First-principles data

polar orthorhombic (Pca21) ZrO2 with Gd on 6.25% of the cation sites and compensating vacancies on 1.56% of the O sites, (111) film at +2% biaxial strain, one quasi-random Zr30Gd2O63 cell, uniform polarization reversal with the polar and spacer layers swapping roles; r2SCAN+rVV10 (remark: this method missed its lab check; real films switch at far lower fields); E_c,int from the path's maximum slope, forward direction 3.0 MV/cm; E_c (intrinsic, max. path slope, backward) 4.1 MV/cm